Ag2ZnSiSTe3 [Cm] / HSE06 / avg. distance from Ag to its 4 NNs 2.733 angstrom
AgCo4ZnZr4 [C2/m, no. 12] / r2SCAN / avg. distance from Ag to its 4 NNs 2.612 angstrom / avg. distance from Zn to its 4 NNs 2.488 angstrom
Ag2GeHgSSe3 [Cm, no. 8] / r2SCAN / avg. distance from Ag to its 4 NNs 2.616 angstrom
CuAgAl2Se2Te2 [P1] / HSE06 / avg. distance from Ag to its 4 NNs 2.713 angstrom
Ag2CdSe2SiTe2 [C2, no. 5] / HSE06 / avg. distance from Ag to its 4 NNs 2.728 angstrom